Simulation summary

Crystal	Symmetry	Case	Theory	Electron affinity [eV]
Ag$_{3}$InAl$_{2}$Se$_{6}$	I$\bar{4}$, tetragonal	(105) facet, outermost layer AlSe, subsurface Se, from the bulk band edges	r2SCAN+rVV10	4.70